Q: What does r2SCAN+D3(BJ) give for Ag₃TlGa₂Se₆ (silver thallium gallium selenide) (I4̄, tetragonal) (remark: doubtful: it includes the strain energy of another functional's geometry)?
A: The E_form is -0.42 eV atom⁻¹.

Q: What does evGW@r2SCAN give for ordered GaSb₀.₂₅As₀.₇₅ (Cmc2₁, orthorhombic)?
A: The theoretical band-gap energy is 1.05 eV.
Experiment gives GaSb0.25As0.75 (alloy, F-43m) a band gap of 1.08 eV (film, 300 K, photoemission).

Q: What does GGA-PBEsol give for TiWN2 (P3m1) (+1.6% uniaxial strain along [1-100], other dimensions held)?
A: The average distance from each atom to its closest neighbor is 1.950 Å, the shortest W–neighbor distance in the first coordination shell is 1.940 Å and the distance from tungsten to the furthest atom in its first coordination sphere is 2.094 Å.

Task: estimate the PBEsol0 result for GaIn₂PAs₂ (Imm2, orthorhombic).
Answer: theoretical band-gap energy 1.36 eV

Task: estimate the BEEF-vdW result for MnTa₂Se₄ (manganese tantalum selenide) (C2/m, monoclinic).
Answer: magnetic moment per atom 0.66 μB/atom

Task: estimate the HSE06+D3 result for Se₂S (P1, triclinic).
Answer: cell length a 5.844 Å, cell length b 5.883 Å, c 5.909 Å, calculated density 3.221 g/cm3, average distance from each atom to its closest neighbor 2.207 Å and shortest S–neighbor distance in the first coordination shell 2.181 Å

Task: estimate the rev-vdW-DF2 result for ordered Hf₀.₂₅Zr₀.₂₅Ti₀.₅Te₂ (P2/m, monoclinic) (-2.25% uniaxial strain along [100]).
Answer: theoretical band-gap energy 0.00 eV

Q: What does r²SCAN give for SrMg₂Ir₄Si₄ (strontium magnesium iridium silicide) (I4̄2m, tetragonal)?
A: The V/N is 17.9 Å3/atom.

Task: estimate the LDA result for intermetallic PtSn (Pm3̄m, cubic).
Answer: average DOS within approximately ±0.2 eV of the Fermi level 0.522 states/eV per atom and average electron speed at the Fermi level 7.462 10⁵ m/s

Task: estimate the HSE result for Bi₂Ge₂O₇ (Fd3̄m, cubic) (+1.2% uniaxial strain along [001]).
Answer: theoretical lowest direct bandgap 4.403 eV, hole effective mass (harmonic mean over directions) 2.463 mₑ, E_strain 1.210 meV/atom and uniaxial tensile stress (negative in compression) 2.910 GPa

Q: What does optB86b-vdW give for ordered HfSe₁.₂₅S₀.₇₅ (Pm, monoclinic) (Pm order with 50% unlike pairs) (remark: doubtful: it includes the strain energy of another functional's geometry)?
A: The E_form is -1.49 eV atom⁻¹.

Task: estimate the MACE-MPA-0 (machine-learned potential) result for MoHfSi₂C₄ (P3m1, trigonal) (remark: doubtful: it relaxed to a cell whose proportions differ from the given one's by over 8%).
Answer: Hill shear modulus 55.69 GPa, modulus of elasticity (Hill average) 151.4 GPa, second-order elastic constant C11 282.1 GPa, second-order elastic constant C12 139.2 GPa, second-order elastic constant C13 129.3 GPa and second-order elastic constant C33 252.3 GPa